{"compound": "CdBe₂Se₃", "space_group": "#43", "method": "r²SCAN", "remark": "signs depend on the cell's orientation", "piezoelectric matrix element d15 (strain-charge form) [pC/N]": 1.4, "piezoelectric matrix element d24 (strain-charge form) [pC/N]": 0.0, "piezoelectric matrix element d31 (strain-charge form) [pC/N]": 0.2, "piezoelectric matrix element d32 (strain-charge form) [pC/N]": -0.4, "piezoelectric matrix element d33 (strain-charge form) [pC/N]": 0.2}
{"compound": "Cu₂MnGeS₄", "space_group": "#121", "method": "r2SCAN and HSE06", "remark": "signs depend on the cell's orientation", "piezoelectric matrix element d14 (strain-charge form) [pC/N]": -3.0, "piezoelectric matrix element d36 (strain-charge form) [pC/N]": -3.3}
{"compound": "La₃AgGeS₇", "space_group": "#173", "method": "r²SCAN", "remark": "signs depend on the cell's orientation", "piezoelectric matrix element d14 (strain-charge form) [pC/N]": -2.9, "piezoelectric matrix element d15 (strain-charge form) [pC/N]": -6.3, "piezoelectric matrix element d31 (strain-charge form) [pC/N]": -6.0, "piezoelectric matrix element d33 (strain-charge form) [pC/N]": 10.4}
{"compound": "SrLaAsS", "space_group": "#160", "method": "r2SCAN+rVV10 and r2SCAN", "remark": "signs depend on the cell's orientation", "piezoelectric matrix element d15 (strain-charge form) [pC/N]": -3.1, "piezoelectric matrix element d22 (strain-charge form) [pC/N]": 1.5, "piezoelectric matrix element d31 (strain-charge form) [pC/N]": 0.2, "piezoelectric matrix element d33 (strain-charge form) [pC/N]": -0.3}
{"compound": "NaBe₄SbO₇", "space_group": "#186", "method": "r²SCAN", "remark": "signs depend on the cell's orientation", "piezoelectric matrix element d15 (strain-charge form) [pC/N]": 1.2, "piezoelectric matrix element d31 (strain-charge form) [pC/N]": 0.5, "piezoelectric matrix element d33 (strain-charge form) [pC/N]": -0.9}
{"compound": "ordered ZnTe₀.₂₅Se₀.₇₅", "space_group": "#215", "method": "r2SCAN+rVV10 and r2SCAN", "remark": "signs depend on the cell's orientation", "piezoelectric matrix element d14 (strain-charge form) [pC/N]": -0.2}
{"compound": "SbAsP₂", "space_group": "#8", "method": "r2SCAN+rVV10 and r2SCAN", "remark": "signs depend on the cell's orientation", "piezoelectric matrix element d31 (strain-charge form) [pC/N]": 9.9, "piezoelectric matrix element d32 (strain-charge form) [pC/N]": 5.8, "piezoelectric matrix element d33 (strain-charge form) [pC/N]": -29.8, "piezoelectric matrix element d35 (strain-charge form) [pC/N]": 30.9}
{"compound": "hexagonal KLiSO₄", "method": "r²SCAN", "remark": "signs depend on the cell's orientation", "piezoelectric matrix element d14 (strain-charge form) [pC/N]": -0.9, "piezoelectric matrix element d15 (strain-charge form) [pC/N]": 4.2, "piezoelectric matrix element d31 (strain-charge form) [pC/N]": 2.3, "piezoelectric matrix element d33 (strain-charge form) [pC/N]": -3.8, "experiment": "piezoelectric coefficient d15 = 0.9 pC/N, piezoelectric coefficient d31 = -2.35 pC/N, piezoelectric coefficient d33 = 5.2 pC/N"}
{"compound": "ordered PtSe₀.₅S₀.₅", "space_group": "#115", "method": "r²SCAN", "remark": "signs depend on the cell's orientation", "piezoelectric matrix element d15 (strain-charge form) [pC/N]": -5.8, "piezoelectric matrix element d31 (strain-charge form) [pC/N]": 0.2}
{"compound": "ordered Ga₀.₅Al₀.₅Te", "space_group": "#187", "method": "r2SCAN+rVV10 and r2SCAN", "remark": "signs depend on the cell's orientation", "piezoelectric matrix element d22 (strain-charge form) [pC/N]": 1.8}
{"compound": "PdVO₄", "space_group": "#109", "method": "r2SCAN+U and HSE06", "remark": "signs depend on the cell's orientation", "piezoelectric matrix element d15 (strain-charge form) [pC/N]": 1.0, "piezoelectric matrix element d31 (strain-charge form) [pC/N]": -1.5, "piezoelectric matrix element d33 (strain-charge form) [pC/N]": 2.2}
{"compound": "PtBe5", "space_group": "F-43m", "method": "r²SCAN", "remark": "signs depend on the cell's orientation", "piezoelectric matrix element d14 (strain-charge form) [pC/N]": 1.0}